Computed values

When the N_O-Sn_Si complex in low quartz (silicon dioxide) (charge -1, atom: O with 1 Si at 1.59 Å and 1 Sn at 1.96 Å, 2.0 Å from the defect) is calculated with r2SCAN ΔSCF (remark: such values missed their lab check), the ΔEB(O 1s) relative to the perfect crystal is -2.04 eV, the initial-state contribution to the O 1s core-level shift relative to the perfect crystal is -1.42 eV and the core-hole screening component of the oxygen 1s XPS chemical shift vs. the defect-free crystal is -0.62 eV.
When an O atom (neighbours In at 2.07 Å (which has 5 O), In at 2.15 Å (6 O), In at 2.19 Å (6 O)) in amorphous In-Ga-Zn-O (In:Ga:Zn = 10:1:1) (pristine structure from quench run 2) is calculated with LAK ΔSCF on r2SCAN geometries (remark: not checked against measurements; a learned potential made the glass), the O 1s core-level shift (CLS) from the mean O binding energy in the pristine film is -0.52 eV.
When an O atom (neighbours Ga at 1.82 Å (which has 5 O), Zn at 1.94 Å (4 O), In at 2.09 Å (5 O); 2.69 Å from the defect) at an O vacancy holding one H (charge -1; as H on metal; the missing O was bonded to 2 In and 2 Zn; nearest metals Zn at 1.6 Å, Zn at 2.2 Å, In at 2.3 Å, In at 2.6 Å and Zn at 3.1 Å) in amorphous InGaZnO4 is calculated with HSE06 ΔSCF on r2SCAN geometries (remark: not checked against measurements; a learned potential made the glass; it may ionize in a larger cell; metals trap two of the electrons, and in HSE06 such forms are almost never as stable as charge +1; includes a lasting rearrangement of the glass; without the cell's charged background, about 0.2 eV higher per unit of positive charge), the O 1s core-level shift (CLS) from the mean O binding energy in the pristine film is -0.57 eV.
When Si on Zr's site in monoclinic ZrO2 [P21/c] (charge 0, atom: O with 3 Zr at 2.09 to 2.15 Å, 3.0 Å from the defect) is calculated with r2SCAN ΔSCF (remark: such values missed their lab check), the O 1s core-level shift relative to the same site in the perfect crystal is -0.72 eV, the O 1s core-level binding energy shift relative to the average over O sites in the perfect crystal is -0.50 eV, the initial-state O 1s binding-energy shift with respect to the corresponding site in the pristine crystal is -0.62 eV and the final-state term of the O 1s CLS (referenced to the equivalent site in the defect-free bulk) is -0.10 eV.
When an O atom (of a hydroxyl; neighbours Ga at 1.91 Å (which has 4 O), In at 2.22 Å (6 O), In at 2.27 Å (6 O); H at 0.994 Å; 0.99 Å from the defect) at interstitial H (charge +1; as a hydroxyl; nearest metals Ga at 2.3 Å, In at 2.6 Å, In at 2.8 Å, In at 3.0 Å and In at 3.0 Å) in amorphous In-Ga mixed oxide with a molar In-to-Ga ratio of 3:1 is calculated with LAK ΔSCF on r2SCAN geometries (remark: a learned potential made the glass; without the cell's charged background, about 0.2 eV higher per unit of positive charge), the O 1s core-level shift (CLS) from the mean O binding energy in the pristine film is 1.49 eV.
When an O atom (of a hydroxyl; neighbours Ga at 1.97 Å (which has 5 O), Ga at 2.14 Å (5 O), Ga at 2.16 Å (4 O); H at 1.001 Å; 1.0 Å from the defect) at interstitial H (charge -1; as a hydroxyl; nearest metals Ga at 2.6 Å, Ga at 2.6 Å, Ga at 2.8 Å, Ga at 2.8 Å and Ga at 2.9 Å) in amorphous-phase Ga2O3 is calculated with HSE06 ΔSCF on r2SCAN geometries (remark: a learned potential made the glass; metals trap two of the electrons, and in HSE06 such forms are almost never as stable as charge +1; without the cell's charged background, about 0.2 eV higher per unit of positive charge), the O 1s core-level shift (CLS) from the mean O binding energy in the pristine film is 0.36 eV.
When an O atom (in C5H7O2; bonded to C, and to Al of the surface; O-C 1.41 Å, O-surface Al 1.76 Å) of reacted acetylacetone (enol) (split into C5H7O2 (on Al and N) and H (on N)) on clean AlN(10-10) slab (surface concentration Γ = 1.08 nm⁻²) is calculated with PBEsol ΔSCF on r2SCAN+rVV10 geometries (remark: not checked against measurements; other products may be lower), the O 1s binding energy shift relative to O bonded to C in gas-phase acetylacetone is -1.81 eV.
When W_In in bixbyite indium sesquioxide (charge +3, on the In site with 6 O at 2.13 to 2.23 Å, atom: O with 1 W at 1.88 Å and 3 In at 2.32 to 2.43 Å, 1.9 Å from the defect) is calculated with HSE06 ΔSCF on r2SCAN geometries (remark: such values missed their lab check), the ΔEB(O 1s) relative to the perfect crystal is 2.06 eV.
When an O atom (bonded to 2 Si at 1.62 to 1.63 Å with an angle of 128°; 2.9 Å from the defect's centre; 2.1 Å into the amorphous SiO2 from the interface) at an O dangling bond (backed by one Si) with F in place of the O (charge 0; 3.9 Å into the amorphous SiO2 from the interface) in a stack of SiO2 on Si(001) is calculated with r2SCAN ΔSCF on HSE06 geometries (remark: atoms' shifts narrowly missed their lab check; one small model of the interface), the core-level shift (CLS) of O 1s from its mean binding energy inside the pristine (defect-free) amorphous SiO2 is -0.55 eV.
We ran r2SCAN ΔSCF on r2SCAN+rVV10 geometries on an O atom (in C2H7OSi; bonded to H and Si; accepting an H bond from O, donating an H bond to O) of the adsorbed product of the step O-SiMe2(NMe2)* + H2O → O-SiMe2(OH)* + HNMe2 (earlier: SiMe2(NMe2)2 binds at O-H and loses NMe2 as HNMe2) on hydroxyl-covered (0001) face of alpha-Al2O3 bearing 15.3 bridged OH groups per square nanometre (surface concentration Γ = 0.73 nm⁻²) (remark: not checked against measurements; the product may have lower forms) and found that its oxygen 1s core-electron binding energy shift (ΔCEBE) from O bonded to 2 H in gaseous H2O is -3.79 eV, its O 1s CLS in the initial-state approximation, relative to O bonded to 2 H in an isolated H2O molecule is -1.29 eV and its final-state term of ΔBE(O 1s) vs. gas-phase H2O (reference O bonded to 2 H) is -2.50 eV.
We ran r2SCAN ΔSCF on an O atom (bonded to 1 Ti at 1.74 Å and 1 Hf at 2.12 Å with an angle of 151°; 1.7 Å from the defect's centre; 1.9 Å into the amorphous HfO2 from the electrode's outer plane) at a Ti vacancy (in the electrode's outer plane) in a stack of TiN(001)/a-HfO2/TiN(001) stack with 5.2 extra O atoms per nm² (remark: atoms' shifts narrowly missed their lab check; one small model of the interface; the stack has a lower, rebuilt form; atoms move off their sites) and found that its ΔBE (O 1s, same atom, with defect minus without) is -0.07 eV.
When an O atom (bonded to 3 Hf at 2.05 to 2.11 Å; 4.0 Å from the defect's centre; 3.9 Å into the amorphous HfO2 from the interface) at an O vacancy (charge +2; 5.8 Å into the amorphous HfO2 from the interface) in a stack of amorphous InGa3Zn2O8 with an amorphous HfO2 overlayer is calculated with PBEsol ΔSCF on HSE06 geometries (remark: atoms' shifts narrowly missed their lab check; one small model of the interface), the ΔBE (O 1s, same atom, with defect minus without) is 0.46 eV, the O 1s initial-state shift referenced to the same atom without the defect is 0.47 eV and the final-state contribution to the O 1s core-level shift relative to the same atom without the defect is -0.01 eV.
We ran r2SCAN ΔSCF on an O atom (bonded to 3 Al at 1.74 to 1.85 Å; 3.5 Å into the amorphous Al2O3 from the electrode's outer plane) in a stack of amorphous Al2O3 sandwiched between two Ru(0001) electrodes (remark: atoms' shifts narrowly missed their lab check; one small model of the interface; the stack has a lower, rebuilt form; the shift's zero is unsure by a few tenths of an eV) and found that its ΔBE(O 1s) vs. the mean in amorphous Al2O3 at 3–5.5 Å from the metal is -0.04 eV.
We ran PBEsol ΔSCF on r2SCAN geometries on an O atom (bonded to 3 Al at 1.74 to 1.92 Å; 3.1 Å from the defect's centre; 3.5 Å into the amorphous Al2O3 from the electrode's outer plane) at interstitial N (1.3 Å outside the electrode's outer plane) in a stack of Mo(110)/a-Al2O3/Mo(110) (+6.2 O/nm²) (remark: atoms' shifts narrowly missed their lab check; one small model of the interface; the stack has a lower, rebuilt form; includes a wider rearrangement of the stack; the shift's zero is unsure by a few tenths of an eV) and found that its O 1s BE shift (reference: mean peak position in defect-free amorphous Al2O3, 3–5.5 Å from the metal) is -0.30 eV, its O 1s core-level shift in the initial-state approximation, referenced to the average over sites 3–5.5 Å from the metal in defect-free a-Al2O3 is -0.35 eV and its screening part of the O 1s XPS chemical shift, measured from the mean line position 3–5.5 Å away from the metal in amorphous Al2O3 with the defect absent is 0.05 eV.
We ran HSE06 ΔSCF on an O atom (bonded to 1 Ga at 1.87 Å, 2 Zn at 2.04 to 2.17 Å and 1 In at 2.17 Å; 3.5 Å from the defect's centre; 4.1 Å into the amorphous InGaZnO4 from the interface) at interstitial H (charge +1; 4.7 Å into the amorphous InGaZnO4 from the interface) in a stack of amorphous Al2O3 on amorphous InGaZnO4 (remark: atoms' shifts narrowly missed their lab check; one small model of the interface; includes a wider rearrangement of the stack; not converged with the cell's size) and found that its ΔBE (O 1s, same atom, with defect minus without) is 0.44 eV.
When an O atom (bonded to 1 Si at 1.63 Å, 1 Hf at 2.17 Å and 1 Zr at 2.18 Å; 0.1 Å into the amorphous SiO2 from the interface) in a stack of orthorhombic Hf0.5Zr0.5O2(100) slab supported on non-crystalline SiO2 is calculated with r2SCAN ΔSCF on HSE06 geometries (remark: atoms' shifts narrowly missed their lab check; one small model of the interface; the alloy is an ordered stand-in; includes this model's interface dipole), the O 1s BE shift (vs. mean line inside orthorhombic Hf0.5Zr0.5O2) is 0.45 eV.
When an O atom (bonded to Ru, and to 3 Mo of the surface; one of 3 alike) of intact adsorbed RuO4 on Mo(110) with half a monolayer of O adsorbed at three-fold hollows in a (2×1) pattern (surface concentration Γ = 0.89 nm⁻²) is calculated with PBEsol ΔSCF on r2SCAN+rVV10 geometries (remark: not checked against measurements; partly dissociated, with a bond stretched by over 18%; at best metastable, as a reacted form is lower; a bond of the surface opens), the O 1s binding energy plus the adsorbate-free surface's work function minus the 1s binding energy of O bonded to Ru in gaseous RuO4 is -3.36 eV.
When an O atom (in OH; bonded to H, and to Si of the surface; one of 2 alike) of reacted H2O2 (split into 2 × OH (on Si)) on H-capped Si(111) with H bonded 1:1 to the top-layer Si atoms (surface concentration Γ = 0.87 nm⁻²) is calculated with PBEsol ΔSCF on r2SCAN+rVV10 geometries (remark: not checked against measurements; other products may be lower), the chemical shift ΔEb of the O 1s photoelectron line, referred to O attached to H and a second O in gas-phase H2O2 is -4.31 eV.
When a vacancy of O next to a vacancy of Sn in rutile SnO2 [P42/mnm] (charge -2, atom: O with 2 Sn at 1.92 to 1.94 Å, 2.2 Å from the defect) is calculated with PBEsol ΔSCF on r2SCAN geometries (remark: such values missed their lab check), the ΔEB(O 1s) relative to the perfect crystal is -2.25 eV.
We ran r2SCAN ΔSCF on HSE06 geometries on an O atom (bonded to 1 Al at 1.87 Å and 2 Ga at 1.96 to 2.01 Å; 0.1 Å from the defect's centre; 1.5 Å into the Al0.25Ga0.75N from the interface at the Ga face (0001) of Al0.25Ga0.75N) at an N vacancy (charge +1; 1.5 Å into the Al0.25Ga0.75N from the interface at the Ga face (0001) of Al0.25Ga0.75N) in a stack of Al0.25Ga0.75N(0001) with an overlayer of Al2O3 (remark: atoms' shifts narrowly missed their lab check; one small model of the interface; the glass has partly ordered; includes a wider rearrangement of the stack; atoms move off their sites; includes this model's interface dipole) and found that its core-level shift (CLS) of O 1s from its mean binding energy inside the pristine (defect-free) amorphous Al2O3 is 0.53 eV.
We ran LAK ΔSCF on r2SCAN geometries on a random atom in amorphous In-Ga-Zn-O (In:Ga:Zn = 4:2:3) (defect-free) (remark: not checked against measurements; a learned potential made the glass) and found that its O 1s core-level shift (CLS) from the mean O 1s binding energy of the defect-free film, averaged over the 4 sites with 2 In and 1 Zn nearest neighbours is -0.17 eV, its O 1s core-level shift (CLS) from the mean O 1s binding energy of the defect-free film, averaged over the 3 sites with 2 In and 2 Zn nearest neighbours is -0.41 eV, its O 1s core-level shift (CLS) from the mean O 1s binding energy of the defect-free film, averaged over the 5 sites with 3 In and 1 Zn nearest neighbours is -0.17 eV, its O 1s core-level shift (CLS) from the mean O 1s binding energy of the defect-free film, averaged over the 7 sites with 1 In and 2 Ga nearest neighbours is 0.10 eV, its O 1s core-level shift (CLS) averaged over the 9 sites with 1 In, 1 Ga and 1 Zn as bonded neighbours, referenced to the mean O binding energy in the defect-free film is 0.00 eV and its ΔEB(Zn 2p) relative to the Zn average in the defect-free film (mean of 12 sites) is 0.13 eV.
When the Va_O-Va_O complex in α-stannous oxide [P4/nmm] (charge 0, atom: O with 4 Sn at 2.21 to 2.26 Å, 2.6 Å from the defect) is calculated with r2SCAN ΔSCF (remark: such values missed their lab check), the ΔEB(O 1s) relative to the perfect crystal is -0.04 eV, the initial-state contribution to the O 1s core-level shift relative to the perfect crystal is 0.14 eV and the core-hole screening component of the oxygen 1s XPS chemical shift vs. the defect-free crystal is -0.18 eV.
We ran r2SCAN ΔSCF on an O atom (of a hydroxyl; neighbours Ga at 1.91 Å (which has 5 O), In at 2.24 Å (6 O); H at 0.967 Å; 0.97 Å from the defect) at an O vacancy holding two H (charge +2; as one H on metal and a hydroxyl; the missing O was bonded to 2 In and 1 Zn; nearest metals In at 1.9 Å, Zn at 2.3 Å, In at 2.6 Å, Ga at 2.9 Å and Ga at 3.3 Å) in amorphous In-Ga-Zn-O (In:Ga:Zn = 3:2:1) (remark: a learned potential made the glass; without the cell's charged background, about 0.2 eV higher per unit of positive charge) and found that its O 1s core-level shift (CLS) from the mean O binding energy in the pristine film is 1.97 eV.
We ran r2SCAN ΔSCF on Si_La in A-type lanthanum(III) oxide (charge -1, atom: O with 1 Si at 1.82 Å and 5 La at 2.59 to 2.97 Å, 1.8 Å from the defect) (remark: such values missed their lab check) and found that its O 1s core-level shift relative to the same site in the perfect crystal is 0.92 eV, its O 1s core-level binding energy shift relative to the average over O sites in the perfect crystal is 0.65 eV, its initial-state O 1s binding-energy shift with respect to the corresponding site in the pristine crystal is 0.59 eV and its final-state term of the O 1s CLS (referenced to the equivalent site in the defect-free bulk) is 0.33 eV.
When an O atom (neighbours In at 2.07 Å (which has 5 O), In at 2.16 Å (6 O), In at 2.19 Å (5 O), In at 2.24 Å (5 O); 2.63 Å from the defect) at interstitial H (charge -1; as H on metal; nearest metals In at 1.9 Å, In at 1.9 Å, In at 3.1 Å, Zn at 3.1 Å and Zn at 3.2 Å) in amorphous In-Zn oxide (In:Zn = 1:2) is calculated with HSE06 ΔSCF on r2SCAN geometries (remark: not checked against measurements; a learned potential made the glass; usually not the lowest form at this charge; without the cell's charged background, about 0.2 eV higher per unit of positive charge), the O 1s core-level shift (CLS) from the mean O binding energy in the pristine film is 0.02 eV.
We ran r2SCAN ΔSCF on an O atom (neighbours Zn at 1.95 Å (which has 4 O), Zn at 1.98 Å (4 O), Zn at 2.09 Å (3 O), Zn at 2.09 Å (5 O); 2.67 Å from the defect) at interstitial H (charge -1; as H on metal; nearest metals Zn at 1.7 Å, Zn at 1.8 Å, Zn at 1.9 Å, Ga at 3.1 Å and Ga at 3.5 Å) in amorphous Ga-Zn mixed oxide with a molar Ga-to-Zn ratio of 2:1 (remark: not checked against measurements; a learned potential made the glass; usually not the lowest form at this charge; includes a lasting rearrangement of the glass; without the cell's charged background, about 0.2 eV higher per unit of positive charge) and found that its O 1s core-level shift (CLS) from the mean O binding energy in the pristine film is -1.07 eV.
We ran r2SCAN ΔSCF on HSE06 geometries on an O atom (bonded to 2 Si at 1.63 Å with an angle of 129°; 6.0 Å into the amorphous SiO2 from the interface) in a stack of amorphous SiO2 with an amorphous HfO2 overlayer (remark: atoms' shifts narrowly missed their lab check; one small model of the interface; includes this model's interface dipole) and found that its O 1s core-electron binding energy shift (ΔCEBE), with the a-HfO2 interior average set to zero is 1.73 eV.
When an O atom (neighbours Zn at 1.96 Å (which has 4 O), In at 2.02 Å (5 O), In at 2.14 Å (6 O)) in amorphous In-Zn oxide (In:Zn = 1:1) (defect-free, quenched sample 1) is calculated with LAK ΔSCF on r2SCAN geometries (remark: not checked against measurements; a learned potential made the glass), the O 1s core-level shift (CLS) from the mean O binding energy in the pristine film is -0.29 eV.
We ran RPBE ΔSCF on r2SCAN+rVV10 geometries on an O atom (bonded to 3 Rh of the surface) of adsorbed atomic O on bare Rh(111) (coverage 1.01 per nm²) (remark: not checked against measurements) and found that its ΔBE(O 1s) vs. O bonded to 2 H in gas-phase H2O, after adding the work function Φ of the adsorbate-free surface is -4.96 eV.
We ran LAK ΔSCF on r2SCAN geometries on an O atom (neighbours Ga at 1.91 Å (which has 4 O), Ga at 1.96 Å (5 O), Zn at 1.96 Å (5 O), Zn at 2.23 Å (3 O); 3.18 Å from the defect) at interstitial H (charge -1; as H on metal; nearest metals Zn at 1.6 Å, In at 2.0 Å, In at 3.3 Å, Ga at 3.4 Å and In at 3.6 Å) in amorphous In-Ga-Zn-O (In:Ga:Zn = 2:2:1) (remark: not checked against measurements; a learned potential made the glass; usually not the lowest form at this charge; includes a lasting rearrangement of the glass; without the cell's charged background, about 0.2 eV higher per unit of positive charge) and found that its O 1s core-level shift (CLS) from the mean O binding energy in the pristine film is 0.51 eV.
We ran HSE06 ΔSCF on r2SCAN geometries on an O atom (neighbours Ga at 1.91 Å (which has 5 O), In at 2.04 Å (5 O), In at 2.19 Å (6 O); 3.23 Å from the defect) at an O vacancy holding one H (charge -1; as H on metal; the missing O was bonded to 3 In; nearest metals In at 2.1 Å, In at 2.1 Å, In at 2.2 Å, Ga at 3.3 Å and In at 3.3 Å) in amorphous In-Ga-Zn oxide (In:Ga:Zn = 2:1:2) (remark: not checked against measurements; a learned potential made the glass; metals trap two of the electrons, and in HSE06 such forms are almost never as stable as charge +1; without the cell's charged background, about 0.2 eV higher per unit of positive charge) and found that its O 1s core-level shift (CLS) from the mean O binding energy in the pristine film is -0.93 eV.
When an O atom (bonded to 3 Hf at 1.96 to 2.19 Å; 2.2 Å into the amorphous HfO2 from the interface) in a stack of HfO2 on Si(001) is calculated with HSE06 ΔSCF (remark: atoms' shifts narrowly missed their lab check; one small model of the interface), the O 1s core-electron binding energy shift (ΔCEBE), with the a-HfO2 interior average set to zero is -0.28 eV.